{"formula": "MoH2(cyclo[CCHCHCHCH])Cp adsorbed on Mo(321)", "xc": "rev-vdW-DF2", "remark": "some starts fell apart, so it may be short-lived", "minimum Mo(ads)-Mo(surf) bond distance [Å]": 2.60, "d_min(C–Mo), adsorbate C to surface Mo [Å]": 2.22, "d_min(H–Mo), adsorbate H to surface Mo [Å]": 1.89, "carbon–hydrogen bond length in the adsorbate [Å]": 1.14, "longest intra-adsorbate Mo-C bond length [Å]": 2.46, "max. C-C bond length (adsorbate) [Å]": 1.54}